{"compound": "the gas-phase dissociative ionization e⁻ + GeMeF2 → GeMeF + F⁺ + 2 e⁻", "method": "B2GP-PLYP-D3(BJ)//ωB97X-D3(BJ)", "remark": "not checked against measurements", "reaction threshold energy from thermochemistry at 0 K [eV]": 21.25}
{"compound": "gas-phase DEA channel MoBr2(CO)2 + e⁻ → MoBr2(CO)⁻ + CO", "method": "CCSD(T)//ωB97X-D3(BJ)", "remark": "not checked against measurements", "reaction threshold energy from thermochemistry at 0 K [eV]": -0.92}
{"compound": "gas-phase dissociative ionization e⁻ + SiMe3(OEt) → SiMe3 + OEt⁺ (rearranged) + 2 e⁻", "method": "PBE0-D3(BJ)//ωB97X-D3(BJ)", "remark": "not checked against measurements", "reaction threshold energy from thermochemistry at 0 K [eV]": 11.12}
{"compound": "gas-phase dissociative electron attachment e⁻ + TiMeCl2 → TiCl2 + CH3⁻", "method": "B2GP-PLYP-D3(BJ)//ωB97X-D3(BJ)", "remark": "not checked against measurements", "reaction threshold energy from thermochemistry at 0 K [eV]": 2.50}